Relaxed structures from a DFT study of an O vacancy near the interface of amorphous SiO2 on monolayer MoS2

They can include metastable forms and reference structures, such as a clean host or a free molecule. Learned potentials proposed many of the starting structures, and made any amorphous part.

A periodic cell (H8Mo16O85S32Si41, charge +1, net moment 1 μB), relaxed in HSE06+D3(BJ):
182
Lattice="12.6898 0 0 0 10.9897 0 0 0 22.2049" pbc="T T T"
S 0.716 0.115 1.512
S 3.889 0.119 1.501
S 7.066 0.116 1.506
S 10.241 0.11 1.509
S 2.303 2.873 1.508
S 5.487 2.866 1.506
S 8.66 2.86 1.511
S 11.827 2.865 1.512
S 0.723 5.614 1.521
S 3.893 5.607 1.516
S 7.073 5.603 1.518
S 10.253 5.604 1.526
S 2.316 8.352 1.548
S 5.483 8.353 1.513
S 8.662 8.359 1.515
S 11.819 8.351 1.524
Mo 0.724 1.947 3.046
Mo 7.07 1.946 3.045
Mo 10.242 1.942 3.049
Mo 3.895 1.953 3.035
Mo 5.481 4.692 3.049
Mo 7.079 7.44 3.045
Mo 2.308 10.2 3.05
Mo 5.478 10.197 3.041
Mo 8.65 10.185 3.045
Mo 2.31 4.696 3.057
Mo 8.662 4.686 3.053
Mo 11.831 4.693 3.056
Mo 0.717 7.439 3.063
Mo 3.901 7.432 3.056
Mo 10.239 7.438 3.058
Mo 11.825 10.186 3.053
S 0.721 0.119 4.589
S 3.889 0.136 4.568
S 7.063 0.116 4.581
S 10.227 0.105 4.573
S 2.312 2.858 4.584
S 5.481 2.859 4.581
S 8.657 2.854 4.589
S 11.831 2.862 4.574
S 0.721 5.608 4.6
S 3.9 5.603 4.593
S 7.073 5.606 4.584
S 10.239 5.603 4.592
S 2.313 8.364 4.59
S 5.491 8.355 4.567
S 8.65 8.357 4.588
S 11.822 8.358 4.597
H 4.958 9.204 6.575
O 11.175 1.324 7.142
H 11.871 6.572 7.117
O 4.738 9.897 7.207
H 10.925 0.451 7.45
O 11.07 3.89 7.719
H 10.295 8.286 7.726
O 11.177 6.573 7.78
O 9.759 9.09 7.801
O 0.702 2.622 7.991
Si 11.756 2.478 8.088
O 7.263 9.835 8.09
Si 5.72 10.154 8.443
Si 10.959 5.211 8.645
Si 8.483 9.03 8.781
O 5.49 0.7 8.918
O 3.137 1.952 8.991
O 8.066 7.515 9.158
Si 1.589 2.233 9.29
O 9.475 5.301 9.268
O 5.316 3.246 9.532
O 6.79 5.275 9.499
Si 4.607 1.82 9.631
O 11.452 2.146 9.671
O 5.345 9.182 9.685
O 12.093 5.065 9.786
Si 8.159 6.062 9.811
O 0.971 0.827 9.869
O 4.283 5.606 10.249
O 8.801 9.756 10.189
Si 5.553 4.636 10.287
O 1.405 3.408 10.42
O 1.738 6.008 10.427
Si 12.191 0.999 10.541
O 11.257 10.675 10.554
Si 0.677 4.831 10.73
O 3.372 7.966 10.936
Si 4.476 9.132 11.032
Si 3.151 6.385 11.085
Si 9.735 10.639 11.115
O 9.168 1.182 11.161
O 4.521 1.501 11.238
O 8.203 6.009 11.435
O 5.745 4.375 11.902
O 10.657 6.001 12.009
O 12.518 1.439 12.072
O 9.276 3.636 12.188
O 0.271 5.006 12.31
O 5.522 8.841 12.262
Si 8.708 2.137 12.373
O 7.069 2.204 12.376
Si 9.27 5.262 12.374
O 1.018 10.111 12.577
O 9.716 10.061 12.632
Si 4.021 1.19 12.704
O 3.172 5.992 12.669
O 12.663 7.636 12.731
O 2.446 1.331 12.816
Si 11.988 6.171 12.908
Si 0.951 0.7 12.963
Si 6.133 3.323 13.017
Si 0.815 8.783 13.488
Si 5.819 9.773 13.545
O 7.281 10.424 13.546
O 4.705 10.969 13.468
O 9.092 1.346 13.746
O 4.689 2.539 13.652
O 2.292 8.202 13.825
Si 8.847 10.718 13.838
O 8.972 5.525 13.927
Si 2.837 6.702 14.083
O 6.792 3.93 14.335
O 11.485 6.068 14.45
O 0.524 0.876 14.495
O 1.66 5.94 14.92
O 5.644 8.936 14.892
O 0.081 9.284 14.852
O 4.194 6.736 14.974
Si 9.979 6.069 15.067
O 2.899 3.796 15.16
O 9.303 10.108 15.235
Si 4.082 2.767 15.296
O 9.343 7.493 15.481
Si 0.295 10.704 15.598
O 3.574 1.326 15.74
Si 6.824 3.651 15.94
Si 4.891 7.89 15.863
Si 1.866 4.747 15.991
O 5.254 3.328 16.22
O 9.995 5.05 16.316
Si 9.245 8.886 16.287
O 7.68 2.344 16.352
O 0.583 3.853 16.439
O 11.756 0.179 16.48
O 1.639 10.646 16.488
O 3.758 8.694 16.686
O 7.422 4.896 16.764
O 5.968 7.338 16.949
Si 2.686 0.763 16.996
O 7.868 9.086 17.133
O 10.527 8.888 17.244
O 2.534 5.304 17.354
Si 8.901 4.917 17.499
O 9.627 1.079 17.604
O 1.934 1.996 17.692
Si 8.41 2.094 17.805
Si 0.646 2.987 17.839
Si 11.182 0.784 17.856
O 3.686 0.035 18.012
Si 6.7 8.357 18.005
Si 3.898 9.419 18.132
O 12.011 2.142 18.172
O 9.015 3.52 18.289
O 9.159 6.143 18.476
O 5.47 9.277 18.57
O 12.688 8.468 18.671
Si 11.175 9.041 18.717
H 6.899 0.764 18.84
O 7.344 1.609 18.907
Si 2.143 5.176 18.947
O 0.995 4.017 19.029
O 11.288 10.645 19.015
O 2.736 8.827 19.067
O 7.436 7.793 19.321
O 1.56 6.555 19.488
Si 1.331 8.147 19.552
Si 8.913 7.197 19.68
O 10.14 8.268 19.701
O 3.446 4.822 19.825
H 3.774 3.925 19.86
O 0.957 8.688 21.012
O 8.887 6.505 21.121
H 8.079 6.112 21.459
H 1.59 8.601 21.734

A periodic cell (H8Mo16O85S32Si41), relaxed in HSE06+D3(BJ):
182
Lattice="12.6898 0 0 0 10.9897 0 0 0 22.2049" pbc="T T T"
S 0.79 0.123 1.503
S 3.961 0.125 1.494
S 7.136 0.123 1.497
S 10.312 0.116 1.497
S 2.374 2.878 1.498
S 5.557 2.872 1.497
S 8.73 2.865 1.5
S 11.898 2.871 1.5
S 0.794 5.62 1.507
S 3.964 5.614 1.505
S 7.141 5.608 1.507
S 10.321 5.612 1.509
S 2.389 8.361 1.537
S 5.553 8.362 1.502
S 8.732 8.368 1.501
S 11.891 8.357 1.509
Mo 10.312 1.949 3.037
Mo 0.795 1.955 3.037
Mo 3.966 1.96 3.026
Mo 7.141 1.953 3.036
Mo 2.38 4.702 3.045
Mo 5.551 4.698 3.04
Mo 8.732 4.693 3.04
Mo 11.9 4.701 3.042
Mo 0.789 7.446 3.049
Mo 3.973 7.439 3.046
Mo 7.149 7.446 3.031
Mo 10.309 7.445 3.043
Mo 2.38 10.207 3.044
Mo 5.549 10.202 3.034
Mo 8.72 10.191 3.033
Mo 11.896 10.192 3.039
S 0.79 0.127 4.58
S 3.963 0.144 4.563
S 7.135 0.122 4.573
S 10.3 0.11 4.56
S 2.382 2.867 4.574
S 5.552 2.865 4.573
S 8.729 2.862 4.577
S 11.9 2.871 4.562
S 0.791 5.614 4.586
S 3.97 5.61 4.582
S 7.144 5.614 4.572
S 10.309 5.611 4.578
S 2.382 8.368 4.58
S 5.565 8.36 4.558
S 8.72 8.362 4.574
S 11.892 8.364 4.583
H 4.853 9.036 6.649
O 10.982 1.452 7.113
O 4.576 9.773 7.2
H 11.929 6.769 7.288
H 10.748 0.587 7.449
O 10.991 4.012 7.699
H 10.131 8.264 7.739
O 11.135 6.689 7.819
O 9.549 9.039 7.756
O 0.584 2.68 7.885
Si 11.643 2.58 8.048
O 7.079 9.795 8.092
Si 5.545 10.196 8.414
O 5.376 0.802 8.645
Si 10.92 5.309 8.666
O 3.033 1.989 8.798
Si 8.31 9.014 8.786
Si 1.5 2.249 9.159
O 7.89 7.514 9.211
O 9.446 5.403 9.291
Si 4.493 1.845 9.495
O 5.155 3.296 9.523
O 6.788 5.185 9.54
O 11.38 2.233 9.63
O 0.859 0.837 9.701
O 12.088 5.133 9.762
O 5.113 9.412 9.752
Si 8.089 6.067 9.864
O 8.678 9.771 10.161
O 1.339 3.387 10.321
O 4.331 5.697 10.326
Si 12.103 1.018 10.428
Si 5.521 4.617 10.356
O 1.751 5.971 10.425
O 11.129 10.724 10.356
Si 0.666 4.813 10.7
O 4.383 1.374 11.033
O 3.255 8.011 10.956
Si 9.656 10.661 11.039
O 9.061 1.185 11.137
Si 3.132 6.416 11.116
Si 4.332 9.195 11.14
O 8.166 6.035 11.483
O 5.772 4.338 11.935
O 12.452 1.356 11.971
O 10.615 5.857 12.042
Si 3.807 0.271 12.072
O 9.148 3.597 12.204
O 0.259 4.909 12.282
O 5.459 8.764 12.263
O 6.957 2.13 12.423
Si 8.576 2.095 12.386
Si 9.185 5.21 12.415
O 2.388 0.895 12.543
O 0.7 9.933 12.502
O 9.764 10.062 12.543
O 3.111 6.02 12.694
Si 0.852 0.528 12.835
O 12.563 7.489 12.833
Si 11.941 6.005 12.944
Si 6.03 3.265 13.104
O 4.803 0.031 13.356
Si 0.672 8.692 13.531
Si 5.821 9.756 13.501
O 7.338 10.266 13.476
O 9.049 1.284 13.724
O 4.649 2.731 13.757
O 2.194 8.208 13.839
Si 8.874 10.649 13.775
O 8.921 5.501 13.969
Si 2.777 6.718 14.111
O 0.513 0.801 14.38
O 6.866 3.864 14.365
O 11.463 5.839 14.486
O 5.623 8.971 14.886
O 0.015 9.255 14.913
O 1.618 5.951 14.964
O 4.148 6.775 14.975
Si 9.965 5.952 15.109
O 9.371 10.023 15.156
Si 4.076 2.789 15.272
O 2.843 3.796 15.3
O 9.425 7.413 15.529
Si 0.276 10.719 15.568
O 3.567 1.351 15.783
Si 4.87 7.924 15.843
Si 6.783 3.621 15.964
Si 1.825 4.772 16.058
O 5.22 3.35 16.282
Si 9.298 8.846 16.251
O 11.756 0.273 16.446
O 7.632 2.309 16.423
O 9.951 4.946 16.366
O 0.528 3.9 16.525
O 1.609 10.684 16.472
O 3.741 8.724 16.677
O 7.387 4.862 16.819
O 5.954 7.363 16.923
Si 2.663 0.795 16.998
O 7.911 9.063 17.082
O 10.576 8.906 17.217
O 2.45 5.398 17.421
O 9.615 1.069 17.635
Si 8.853 4.86 17.55
O 1.887 1.998 17.736
Si 11.181 0.806 17.851
Si 8.37 2.052 17.855
Si 0.621 3.005 17.898
O 3.621 0.038 18.05
Si 6.713 8.38 17.954
Si 3.898 9.435 18.122
O 11.977 2.168 18.232
O 8.95 3.479 18.379
O 9.151 6.099 18.51
O 5.492 9.322 18.519
O 0.024 8.45 18.689
Si 11.206 9.044 18.693
H 6.771 0.754 18.779
O 7.339 1.501 18.968
Si 2.112 5.204 19.01
O 11.329 10.644 18.989
O 0.983 4.026 19.1
O 2.781 8.77 19.076
O 7.442 7.815 19.278
H 3.937 4.052 19.602
O 1.537 6.555 19.644
Si 1.354 8.156 19.584
Si 8.913 7.213 19.655
O 10.15 8.271 19.663
O 3.447 4.838 19.843
O 0.995 8.797 21.014
O 8.872 6.584 21.13
H 8.08 6.131 21.428
H 1.645 8.727 21.72

A periodic cell (H8Mo16O86S32Si41), relaxed in r2SCAN+rVV10:
183
Lattice="12.6898 0 0 0 10.9897 0 0 0 22.2049" pbc="T T T"
S 5.626 2.745 1.53
S 8.798 2.742 1.524
S 11.974 2.75 1.527
S 2.453 2.752 1.532
S 0.869 5.498 1.536
S 4.037 5.491 1.538
S 7.208 5.485 1.533
S 10.39 5.494 1.531
S 5.623 8.241 1.535
S 11.964 8.233 1.54
S 8.8 8.251 1.533
S 0.87 10.988 1.535
S 4.036 10.988 1.535
S 7.208 10.985 1.532
S 10.383 10.98 1.529
S 2.463 8.239 1.567
Mo 0.871 1.83 3.087
Mo 4.04 1.833 3.086
Mo 7.213 1.828 3.086
Mo 10.384 1.83 3.077
Mo 2.453 4.578 3.096
Mo 5.624 4.573 3.091
Mo 8.803 4.572 3.083
Mo 11.97 4.582 3.088
Mo 0.862 7.323 3.1
Mo 4.047 7.317 3.1
Mo 7.218 7.323 3.08
Mo 10.379 7.324 3.091
Mo 2.455 10.081 3.103
Mo 5.624 10.076 3.094
Mo 8.79 10.068 3.092
Mo 11.975 10.068 3.088
S 4.041 0.013 4.649
S 7.208 0.002 4.65
S 2.454 2.743 4.648
S 5.628 2.742 4.647
S 8.802 2.743 4.642
S 11.973 2.751 4.63
S 7.217 5.49 4.64
S 10.378 5.49 4.642
S 5.639 8.234 4.64
S 8.788 8.233 4.643
S 10.382 10.981 4.625
S 0.863 0.004 4.653
S 0.862 5.492 4.655
S 4.042 5.486 4.655
S 2.455 8.241 4.656
S 11.963 8.24 4.653
H 11.028 1.083 6.506
H 4.755 8.623 7.022
O 11.004 1.318 7.437
H 11.929 6.837 7.432
O 4.544 9.475 7.416
O 9.58 9.021 7.631
O 10.947 4.013 7.712
H 10.144 8.229 7.657
O 11.049 6.69 7.792
O 0.597 2.763 7.927
O 7.142 9.861 7.976
Si 11.655 2.614 8.115
Si 5.615 10.101 8.456
O 5.221 0.669 8.609
Si 10.827 5.322 8.664
Si 8.375 9.078 8.692
O 3.08 2.19 8.84
Si 1.531 2.378 9.213
O 9.327 5.391 9.246
O 7.912 7.596 9.164
O 5.508 3.113 9.445
Si 4.534 1.833 9.477
O 6.609 5.393 9.501
O 11.413 2.354 9.716
O 0.919 0.969 9.796
O 12.002 5.213 9.767
Si 8.003 6.143 9.822
O 5.538 9.399 9.909
O 8.767 9.853 10.051
Si 5.528 4.487 10.286
O 4.035 5.094 10.261
O 1.32 3.525 10.359
O 11.205 10.8 10.436
Si 12.137 1.124 10.493
O 1.658 6.113 10.454
Si 0.586 4.925 10.712
O 3.775 7.62 10.656
Si 3.158 6.197 11.039
Si 9.69 10.721 11.012
O 9.084 1.244 11.117
O 4.384 1.495 11.054
Si 4.54 8.948 11.077
O 3.425 10.092 11.339
O 8.094 6.081 11.44
O 5.857 4.35 11.875
O 12.437 1.506 12.043
O 10.547 5.976 12.015
Si 3.729 0.487 12.128
O 9.121 3.665 12.191
O 0.187 5.023 12.296
O 6.966 2.125 12.426
Si 8.591 2.141 12.37
Si 9.13 5.286 12.383
O 5.448 8.735 12.408
O 0.722 10.094 12.529
O 9.697 10.086 12.515
O 2.365 1.149 12.67
O 3.144 5.985 12.656
O 12.501 7.629 12.771
Si 0.837 0.684 12.909
Si 11.873 6.146 12.921
Si 6.049 3.289 13.072
O 4.773 0.098 13.312
Si 0.679 8.787 13.475
O 7.297 10.334 13.54
Si 5.774 9.833 13.562
O 9.07 1.331 13.713
O 4.644 2.779 13.707
O 2.2 8.237 13.692
Si 8.855 10.697 13.771
O 8.862 5.587 13.939
Si 2.774 6.755 14.032
O 6.863 3.904 14.342
O 0.473 0.889 14.461
O 11.403 5.995 14.47
O 1.593 6.018 14.892
O 4.128 6.856 14.931
O 0.056 9.289 14.902
O 5.513 9.139 14.988
Si 9.898 6.037 15.09
Si 4.046 2.845 15.217
O 2.805 3.845 15.219
O 9.372 10.077 15.156
O 9.32 7.471 15.558
Si 0.271 10.743 15.596
O 3.544 1.398 15.729
Si 6.752 3.673 15.943
Si 4.804 7.987 15.867
Si 1.792 4.83 15.983
O 5.177 3.419 16.241
O 9.912 4.992 16.323
Si 9.25 8.916 16.268
O 7.589 2.354 16.411
O 11.739 0.241 16.489
O 0.494 3.957 16.463
O 1.613 10.712 16.493
O 7.35 4.916 16.805
O 3.651 8.701 16.752
O 5.925 7.419 16.913
Si 2.662 0.854 16.97
O 7.862 9.162 17.099
O 10.526 8.942 17.243
O 2.434 5.454 17.342
Si 8.827 4.913 17.523
O 9.591 1.123 17.603
O 1.881 2.071 17.687
Si 8.342 2.102 17.838
Si 0.598 3.066 17.843
Si 11.152 0.849 17.857
O 3.641 0.111 18.016
Si 6.675 8.435 17.957
O 11.962 2.217 18.195
Si 3.855 9.498 18.151
O 8.926 3.533 18.358
O 9.141 6.157 18.477
O 5.451 9.362 18.541
O 12.675 8.53 18.716
Si 11.157 9.104 18.721
H 6.744 0.806 18.764
Si 2.103 5.266 18.935
O 7.321 1.548 18.961
O 0.957 4.101 19.037
O 11.263 10.708 19.027
O 2.728 8.919 19.153
O 7.411 7.846 19.271
H 3.948 4.122 19.474
O 1.548 6.623 19.579
Si 8.884 7.246 19.646
Si 1.319 8.22 19.602
O 10.112 8.318 19.697
O 3.443 4.887 19.759
O 8.845 6.58 21.113
O 0.933 8.766 21.071
H 8.075 6.064 21.37
H 1.612 8.719 21.755

A periodic cell (H16Mo32O171S64Si82, charge +2), relaxed in HSE06+D3(BJ):
365
Lattice="12.6898 10.9897 0 -12.6898 10.9897 0 0 0 22.2049" pbc="T T T"
S -0.851 2.827 1.569
S 2.322 2.834 1.574
S -5.614 5.567 1.59
S -2.435 5.572 1.582
S 0.739 5.579 1.581
S 3.908 5.573 1.586
S -7.2 8.319 1.593
S -4.025 8.324 1.583
S -0.857 8.318 1.591
S 2.33 8.324 1.62
S 5.494 8.322 1.593
S 8.671 8.324 1.582
S -11.953 11.066 1.576
S -8.783 11.07 1.579
S -5.612 11.065 1.583
S -2.435 11.061 1.587
S 0.741 11.07 1.599
S 3.905 11.073 1.602
S 7.075 11.069 1.588
S 10.252 11.061 1.574
S -7.192 13.817 1.579
S -4.019 13.812 1.578
S -0.841 13.817 1.592
S 2.325 13.82 1.605
S 5.492 13.814 1.6
S 8.664 13.811 1.581
S -5.608 16.557 1.586
S -2.422 16.556 1.588
S 0.741 16.559 1.601
S 3.904 16.558 1.604
S -0.848 19.302 1.584
S 2.334 19.308 1.615
Mo 0.738 1.912 3.107
Mo -4.019 4.651 3.118
Mo -0.85 4.659 3.109
Mo 2.322 4.658 3.122
Mo -5.605 7.404 3.119
Mo -2.443 7.403 3.12
Mo 0.729 7.401 3.128
Mo 3.912 7.395 3.131
Mo 7.09 7.402 3.117
Mo -4.032 10.147 3.123
Mo -0.846 10.148 3.128
Mo 8.665 10.147 3.117
Mo -10.368 10.163 3.123
Mo -7.2 10.159 3.123
Mo 2.323 10.159 3.144
Mo 5.494 10.157 3.131
Mo -8.782 12.904 3.11
Mo -5.608 12.899 3.118
Mo -2.437 12.9 3.116
Mo 0.74 12.897 3.136
Mo 3.91 12.901 3.141
Mo 7.084 12.899 3.129
Mo 10.255 12.896 3.111
Mo -7.196 15.644 3.121
Mo -4.017 15.641 3.118
Mo -0.848 15.648 3.134
Mo 2.322 15.647 3.147
Mo 5.494 15.644 3.136
Mo -2.437 18.392 3.118
Mo 0.734 18.392 3.131
Mo 3.912 18.389 3.139
Mo -0.85 21.14 3.113
S -0.845 2.833 4.629
S -2.438 5.566 4.648
S -8.787 11.087 4.65
S -2.442 11.063 4.643
S 10.25 11.059 4.636
S 2.321 2.823 4.651
S -5.599 5.572 4.66
S 0.729 5.567 4.66
S 3.91 5.562 4.664
S -7.187 8.323 4.658
S -4.031 8.314 4.653
S -0.857 8.314 4.661
S 2.32 8.313 4.668
S 5.505 8.313 4.651
S 8.667 8.316 4.651
S -11.959 11.077 4.654
S -5.614 11.072 4.659
S 0.732 11.068 4.676
S 3.913 11.072 4.676
S 7.088 11.067 4.664
S -7.196 13.812 4.655
S -4.023 13.813 4.656
S -0.852 13.815 4.655
S 2.323 13.812 4.679
S 5.503 13.814 4.674
S 8.679 13.811 4.659
S -5.603 16.558 4.654
S -2.444 16.562 4.655
S 0.729 16.568 4.679
S 3.914 16.561 4.68
S -0.855 19.314 4.657
S 2.321 19.32 4.666
H -1.909 12.076 6.58
H 4.827 8.757 6.799
H -7.841 9.115 6.884
H -0.802 6.774 7.097
H -0.839 17.736 7.119
O 10.891 12.49 7.181
H 10.934 11.553 7.375
O -8.082 9.836 7.471
O -1.799 12.306 7.506
H -2.553 8.198 7.633
O -3.151 8.961 7.623
O 4.546 9.138 7.64
O -1.719 4.037 7.732
O -1.567 6.718 7.674
O 9.563 8.987 7.711
O -1.762 15.007 7.745
O -1.587 17.69 7.719
H -2.559 19.188 7.666
O 0.567 2.697 7.874
O 0.532 13.707 7.878
Si -1.059 2.61 8.071
O 7.101 9.798 8.124
O -5.486 9.985 8.057
Si -1.094 13.59 8.128
O 5.173 11.608 8.432
Si 5.558 10.041 8.482
Si -6.987 10.356 8.53
Si -1.767 5.398 8.6
Si -1.773 16.355 8.635
Si -4.318 9.071 8.71
O 3.03 13.12 8.715
Si 8.371 9.027 8.777
O -7.252 11.941 8.759
O -9.636 13.088 8.751
Si 1.531 2.376 9.142
Si 1.494 13.351 9.13
O -3.241 5.53 9.238
O -4.88 7.601 9.161
O 7.887 7.588 9.319
Si 4.489 12.776 9.276
O 5.433 14.06 9.291
O -3.215 16.491 9.321
O -5.918 5.212 9.426
Si -8.214 12.976 9.525
O -7.6 14.452 9.531
O -5.873 16.25 9.57
O -1.27 2.282 9.666
O -0.563 5.327 9.678
O -0.565 16.247 9.697
O 0.953 0.993 9.807
Si -4.638 6.145 9.769
O 0.934 11.947 9.768
O -1.238 13.349 9.753
Si -4.569 17.112 9.923
O -7.135 9.629 9.965
O 5.343 9.663 10.067
O -3.83 9.759 10.083
O 8.8 9.84 10.102
Si 5.558 15.429 10.123
O 4.18 16.227 10.1
O 1.405 3.609 10.218
O 1.401 14.524 10.263
O 4.398 5.904 10.366
O 1.79 6.215 10.435
O 11.296 10.723 10.417
Si -7.161 15.729 10.378
O 1.78 17.119 10.368
Si -0.516 1.101 10.481
O -8.871 7.75 10.533
O -1.461 10.818 10.521
Si -0.515 12.113 10.506
Si 0.7 5.01 10.62
Si 0.702 15.945 10.63
O 4.378 12.337 10.871
Si 3.28 17.292 10.91
Si -2.995 10.701 11.043
Si 9.796 10.661 11.017
Si -8.155 9.074 11.057
O -3.645 12.196 11.119
O 9.286 12.206 11.08
O -8.409 12.599 11.087
Si 3.174 6.532 11.181
O 3.483 8.165 11.24
O -4.615 6.041 11.394
Si 4.81 9.012 11.373
O -9.302 10.173 11.355
O -4.496 17.047 11.541
O 5.719 15.092 11.736
O -2.137 5.938 11.945
O -0.268 1.477 12.034
O -0.098 12.466 12.044
O -6.935 15.444 11.955
O -2.036 16.885 12.024
O -3.565 3.647 12.132
O 0.237 5.05 12.192
Si -9.001 11.55 12.154
O 7.096 12.956 12.219
O -3.49 14.613 12.21
O 0.328 16.036 12.219
Si -3.554 5.275 12.322
Si 4.024 11.95 12.346
Si 8.735 13.09 12.289
O 5.944 8.415 12.365
O -7.303 8.79 12.412
Si -4.111 13.125 12.361
O -5.729 13.225 12.379
Si -3.445 16.22 12.442
O 0.879 10.023 12.489
O -3.01 10.081 12.547
O 9.718 10.063 12.535
O 3.347 17.044 12.518
O 4.715 10.416 12.597
O 0.76 21.073 12.563
O 3.075 6.02 12.712
O -0.171 7.599 12.692
O 2.502 12.032 12.692
O -0.153 18.622 12.737
Si -0.808 6.117 12.838
O -10.363 12.166 12.762
Si 6.145 14.061 12.849
Si 0.935 11.589 12.894
Si -11.883 11.665 12.942
Si -0.7 17.11 12.888
Si -6.623 14.359 13.101
O -7.932 11.153 13.309
O 4.764 13.077 13.439
Si 0.665 8.734 13.451
Si 6.008 9.547 13.526
O -5.433 10.336 13.543
Si 0.725 19.747 13.479
Si -6.967 9.876 13.573
O 7.32 10.407 13.625
O -3.674 12.312 13.709
O 9.126 12.326 13.68
O 2.222 19.146 13.687
O 2.143 8.187 13.848
Si -3.88 10.692 13.779
Si 8.943 10.711 13.802
O -7.984 13.83 13.797
O -3.849 5.533 13.874
Si 2.911 17.705 13.931
O -3.649 16.518 14.004
Si 2.721 6.701 14.134
O 6.735 14.692 14.182
O -5.745 14.96 14.332
O -1.304 5.962 14.378
O 0.614 11.787 14.446
O 0.327 0.86 14.463
O -1.112 16.954 14.452
O 1.815 16.76 14.688
O -0.08 9.265 14.79
O 2.895 14.455 14.798
O 4.133 6.782 14.937
O 5.437 9.08 14.911
O 4.219 17.841 14.877
O 0.124 20.233 14.918
O 1.584 5.946 15.004
Si -2.806 6.021 15.011
O -7.249 9.196 15.002
Si 4.048 13.415 15.079
Si -2.596 17.023 15.113
O -3.364 10.074 15.16
O 9.428 10.083 15.179
O 2.868 3.831 15.35
Si -8.518 13.907 15.326
O -3.373 7.46 15.451
Si 0.226 10.658 15.546
O -3.174 18.483 15.515
Si -12.318 10.699 15.6
O 3.553 11.982 15.566
Si 1.985 15.507 15.682
Si 6.756 14.444 15.802
Si 4.806 7.895 15.87
Si -7.859 7.977 15.863
O -8.91 12.455 15.886
Si -5.809 14.752 15.939
O 5.196 14.01 16.007
Si 1.828 4.781 16.111
O -2.838 4.976 16.236
Si -3.422 8.874 16.229
O 7.662 13.181 16.239
O 0.643 14.741 16.198
Si 9.335 8.893 16.285
O -10.852 10.71 16.255
O -7.383 14.576 16.277
O -0.997 11.224 16.367
O -5.017 13.409 16.405
O -2.559 16.043 16.39
O 1.536 10.498 16.483
O 0.542 3.901 16.579
O -5.417 4.733 16.632
O 11.978 11.104 16.682
O 5.98 7.369 16.845
O -9.025 8.573 16.814
O 3.676 8.61 16.75
O -5.136 15.976 16.768
O -6.698 7.407 16.86
Si 2.643 11.587 16.893
O 7.885 9.093 17.021
Si -9.91 11.805 16.967
O 2.798 15.934 17.014
O -2.094 8.86 17.137
O -4.767 9.1 17.122
O -2.163 19.942 17.341
Si -3.946 4.834 17.404
O 2.458 5.43 17.456
O 9.718 12.081 17.453
O 1.962 12.912 17.466
Si -3.692 15.925 17.543
O -3.067 12.106 17.611
Si 0.697 13.931 17.634
O 1.889 1.939 17.701
Si 8.414 12.974 17.69
Si -1.513 11.785 17.787
Si -4.282 13.128 17.833
Si 0.666 2.979 17.933
Si 6.729 8.362 17.917
Si 11.231 11.797 17.92
Si -5.982 8.394 17.957
O 3.621 10.947 17.986
O -9.03 11.004 18.045
O -0.622 13.12 18.07
O -3.807 3.447 18.209
Si -8.818 9.409 18.192
Si 3.881 9.358 18.177
O -0.687 2.181 18.288
O -3.637 14.53 18.343
O -3.71 6.066 18.381
O -7.218 9.29 18.547
O 5.488 9.264 18.508
Si 2.241 16.156 18.542
O -3.414 17.135 18.544
Si -1.494 9.008 18.631
O 1.574 17.605 18.602
O 0.024 8.438 18.681
H 6.926 11.556 18.653
H -5.883 11.863 18.799
O 7.396 12.378 18.783
O 1.111 14.996 18.773
Si -1.54 20.108 18.83
O -1.379 10.618 18.912
O -0.01 19.607 18.855
O -5.321 12.622 18.955
O 1.085 3.971 19.14
Si 2.147 5.207 19.051
O 11.183 10.722 19.136
O 7.464 7.785 19.219
O 2.767 8.759 19.161
O -9.953 8.88 19.219
O -5.275 7.808 19.283
Si 1.378 18.979 19.425
Si -3.813 7.157 19.584
Si 1.318 8.134 19.627
O -2.557 8.195 19.558
O 3.437 16.072 19.616
H 3.972 4.092 19.731
O 1.51 6.536 19.675
Si -3.769 18.204 19.698
O -2.574 19.303 19.788
O 3.504 4.914 19.871
H 3.675 15.231 20.003
O -3.781 6.485 21.039
O 0.926 8.77 21.047
O 1.14 18.731 20.992
O -3.893 17.559 21.157
H -4.561 6.045 21.38
H -4.69 17.098 21.424
H 1.837 18.904 21.63
H 1.54 8.678 21.783
